[PBE+D4] MgCdS2 (P3m1), +4.5% uniaxial strain along [11-20], other dimensions held: theoretical E_gap = 1.83 eV
[DFT-PBE] Cr₄SmSi (Cmmm): V/N = 15.3 Å³/atom
[MACE-MPA-0+D3(BJ) (machine-learned potential)] Ga₃AsP₂O₁₂ (C2), biaxially strained by +0.8% in the (100) plane: E_strain = 0.411 meV/atom, average of the two in-plane principal stresses (tension taken as positive) = 0.611 GPa
[PET-OMat-S (machine-learned potential)] Ni2In3 (P-3m1) (remark: without LO-TO splitting): top zone-centre optical mode = 209 cm-1
[WC] orthorhombic sodium hydroxide, ε_[100] = -0.5%, uniaxial: theoretical direct gap Eg,dir = 2.772 eV
[RPBE] ordered Na₀.₅Li₀.₅S (P6₃/mmc), ε_[1-100] = +1.6%, uniaxial (remark: doubtful: the differences between the cells may be largely numerical noise or rounding): conduction-band effective mass = 0.45 m₀
[MACE-MPA-0 (machine-learned potential)] Sn4C9Si3 (P3m1) (remark: without LO-TO splitting): top zone-centre optical mode = 1081 cm-1
[DFT-r2SCAN] AlNiCoRu (F-43m): avg. Fermi velocity vF = 2.502 10⁵ m/s, maximum local spin moment = 1.608 Bohr magnetons
[GW (G0W0 from PBE)] CuAu-ordered AlInAs2 (P-4m2), -0.8% uniaxial strain along [110]: theoretical E_gap = 1.17 eV
[DFT-PBE] Sn₆PrLu (P4/mmm), (001) biaxial strain, ε∥ = +1.6%, ε⊥ = 0: theoretical E_gap = 0.00 eV
[DFT-r2SCAN] fluorite titanium dioxide: theoretical E_gap = 1.54 eV; vs experiment: TiO2 (phase not stated): band gap 3.03 eV (300 K)
[MACE-MPA-0 (machine-learned potential)] CoFeB₂ (I-4m2), ε_[100] = +2%, uniaxial: V/N = 7.8 Å³/atom